Computed values

We ran DFT-r2SCAN on Ir4InB4 (P42/n) and found that its optical absorption per unit volume of a small spherical particle in water between 400 and 700 nm is 11 μm²/μm³ and its optical absorption per unit volume of a small spherical particle in water between 700 and 1350 nm is 4.7 μm²/μm³.
When K3PS4 (Pnma) is calculated with r²SCAN+rVV10, the Pugh's ratio B/G is 1.88, the longitudinal acoustic velocity is 4.18 km/s, the transverse acoustic velocity is 2.33 km/s, the mean sound speed is 2.60 km/s, the θD is 260 K and the minimum lattice thermal conductivity is 0.56 W m-1 K-1.
When FeNaO3 (R-3, rhombohedral) is calculated with r²SCAN+U, the E_form is -1.36 eV atom⁻¹.
We ran r²SCAN+rVV10 on Ca4GeBr4 (C2/m, monoclinic) and found that its ΔE(VB1–VB2) is 0.96 eV.
We ran DFT-r2SCAN on Rh2Mg9Ca3 (Immm, orthorhombic) and found that its unscreened intraband plasma energy is 4.08 eV, its minimum unscreened ħω_p over polarizations is 3.78 eV, its energy of the lowest-lying plasmon is 10.70 eV, its plasmonic quality factor −ε1/ε2 at 633 nm is 1.1, its solar absorptance of an opaque sample is 26 % and its VLT (10 nm film) is 38 %.
When Pt2MgLi2O6 (C2/m, monoclinic) is calculated with r²SCAN + spin-orbit coupling, the energy separation of the spin-split valence bands is 0.00 meV, the spin-splitting coefficient αVB is 0.00 eV Å, the spin splitting ΔCB is 0.00 meV and the conduction-band spin-splitting coefficient α is 0.00 eV Å.
When GaRuNi2Sc4 (R-3m, rhombohedral) is calculated with DFT-r2SCAN, the unsigned quadrupole coupling constant (QCC) of Ru is 15.4 MHz, the frequency of the uppermost Ru NQR line is 4.62 MHz, the principal EFG component Vzz at the Ga site is -0.17 ×10²¹ V/m², the electric field gradient asymmetry η at the gallium nucleus is 0.00, the unsigned quadrupole coupling constant (QCC) of Ga is 0.689 MHz and the frequency of the uppermost Ga NQR line is 0.344 MHz.
When Tl2LiRbCl8 (R32, rhombohedral) is calculated with r²SCAN+rVV10, the E_hull is 68 meV per atom, the cohesive energy is 2.79 eV atom⁻¹, the D_calc is 3.88 g/cm^3 and the ΔHf (incl. SOC) is -1.313 eV atom⁻¹.
We ran r²SCAN+rVV10 on K4SiS4 (P42/nmc, tetragonal) and found that its Pugh's ratio B/G is 2.35, its longitudinal acoustic velocity is 4.41 km/s, its transverse acoustic velocity is 2.30 km/s, its mean sound speed is 2.57 km/s, its θD is 253 K and its minimum lattice thermal conductivity is 0.55 W m-1 K-1.
We ran r²SCAN+U on U3Na9Si4O20F2 (P2/m, monoclinic) and found that its minimum Si–O interatomic distance is 1.61 Å, its minimum U–O interatomic distance is 1.85 Å, its minimum Na–F interatomic distance is 2.21 Å and its minimum Na–O interatomic distance is 2.29 Å.
We ran r²SCAN+U on TiPuF7 (P21, monoclinic) and found that its energy separation between the spin-up and spin-down valence band maxima is 4.07 eV and its E_CBM(opposite spin) − E_CBM is 0.12 eV.
When IrPdPt (P3m1) is calculated with DFT-r2SCAN, the minimum Ir–Pd interatomic distance is 2.72 Å and the minimum Ir–Pt interatomic distance is 2.74 Å.
We ran r²SCAN+rVV10 shifted to the HSE06 gap on BaCu2ZrSe4 (I222) and found that its refractive index extrapolated to infinite wavelength is 2.65, its ε_inf is 7.03, its RI at 589 nm is 3.09, its optical anisotropy Δn in the long-wavelength limit is 0.053, its optical anisotropy Δn (589 nm) is 0.264 and its E_onset (direct absorption, α = 1/μm) is 2.03 eV.
We ran DFT-r2SCAN on CuCrS2 (copper chromium disulfide) (R3m, rhombohedral) and found that its mean Bader charge on copper atoms is 0.56 e, its mean Bader charge on chromium atoms is 1.38 e and its mean Bader charge on sulfur atoms is -0.97 e.
We ran DFT-r2SCAN on CuCo2La2 (Immm, orthorhombic) and found that its bulk modulus is 72 GPa.
We ran r²SCAN+U on RbNpWO6 (Imma) and found that its modulus of the Np atomic spin moment with SO coupling is 1.68 μB.
When AlCu2SeS2 (Cc, monoclinic) is calculated with DFT-r2SCAN, the plasma frequency ωp is 2.50 eV, the r.m.s. Fermi speed is 2.90 ×10⁵ m/s, the ρλ is 24.4 ×10⁻¹⁶ Ω m², the lowest free-carrier plasma energy is 2.17 eV, the largest principal plasma frequency is 2.94 eV and the product of bulk resistivity and mean free path (ρ0λ) along the optimal axis is 17.6 ×10⁻¹⁶ Ω m².
We ran DFT-r2SCAN on NbRuP (Pnma) and found that its bulk modulus is 267 GPa.
When BaScO2F (P4/mmm) is calculated with r²SCAN shifted to the HSE06 gap, the refractive index perpendicular to the c axis at 589 nm is 1.95 and the nc(589 nm) is 1.85.
We ran DFT-r2SCAN on Pt6Rh5Ni (Immm, orthorhombic) and found that its calculated bandgap is 0.00 eV.
We ran r²SCAN+rVV10 on TiGeSe3 (P-1) and found that its nearest-neighbour Ge–Ge distance is 2.36 Å, its minimum Ge–Se interatomic distance is 2.36 Å and its minimum Ti–Se interatomic distance is 2.59 Å.
We ran DFT-r2SCAN on La2Pt6BSb (Cm) and found that its N(EF) is 0.40 per eV per atom.
When CaMnMo2O8 (I-4m2) is calculated with r²SCAN+U, the energy offset ΔE to the next same-spin valence band is 0.31 eV.
When CeTl5Se4 (C2/m, monoclinic) is calculated with r²SCAN+rVV10, the modulus of the Ce atomic spin moment with SO coupling is 0.95 μB.
We ran r²SCAN+U+rVV10 on TiCl3 (C2/c) and found that its antiferromagnetic ordering temperature is 5.4 K, its TMF is 37 K, its TCW is -24 K, its magnon bandwidth is 13 meV, its fastest spin-wave speed is 4.0 km/s and its spin-wave velocity along the slowest direction is 1.2 km/s.
When Mn4CuO8 (C2/m, monoclinic) is calculated with DFT-HSE06, the magnitude of the largest Mn magnetic moment within atomic spheres is 3.32 μB and the magnitude of the largest Cu magnetic moment within atomic spheres is 0.73 μB.
When Al2Cu4Ba3 (C2/m, monoclinic) is calculated with DFT-r2SCAN, the minimum Cu–Al interatomic distance is 2.45 Å, the nearest-neighbour Cu–Cu distance is 2.49 Å and the minimum Ba–Cu interatomic distance is 3.20 Å.
When KF4 (P4/mbm, tetragonal) is calculated with DFT-HSE06, the calculated bandgap is 4.03 eV.
When La6N3SeS2 (C2/m) is calculated with DFT-r2SCAN, the shear modulus of elasticity is 49.7 GPa, the elastic modulus (E) is 128 GPa, the transverse contraction ratio is 0.29, the D_calc is 6.33 g/cm^3, the bulk modulus B is 99.8 GPa and the universal elastic anisotropy (AU) is 0.48.
We ran DFT-r2SCAN on GaKH3BP2O10 (C2/c, monoclinic) and found that its DOS effective mass md* of the conduction band is 0.54 m_e, its Nc at 300 K is 9.9e+18 per cm³, its energy difference between the first and second conduction bands is 1.92 eV, its hole effective mass mh* is 6.2 m_e, its hole DOS effective mass is 9.8 m_e and its Nv at 300 K is 7.7e+20 per cm³.
We ran DFT-r2SCAN on AuPd3Y2Si4 (P-4m2, tetragonal) and found that its color coordinate L* is 75, its colour parameter a* is 1, its CIELAB b* (+ yellow, − blue) is 6 and its metric chroma C*ab is 6.
When ZnZr2B2 (Cmmm, orthorhombic) is calculated with DFT-r2SCAN, the unscreened intraband plasma energy is 3.70 eV, the minimum unscreened ħω_p over polarizations is 3.31 eV, the energy of the lowest-lying plasmon is 18.58 eV, the solar absorptance of an opaque sample is 50 %, the VLT (10 nm film) is 25 % and the bandwidth of hyperbolic dispersion is 0.00 eV.